Calculated properties

Compound  System  Theory  Remark  ¹⁷O quadrupolar coupling constant C_Q [MHz]
amorphous InGaZnO4 of low density (5.53 g/cm³)  O atom (bonded to 1 In, 1 Ga and 1 Zn at 1.83 to 2.06 Å), defect-free, quenched sample 7  r²SCAN with semicore states  such values missed their lab check; a learned potential made the glass  4.68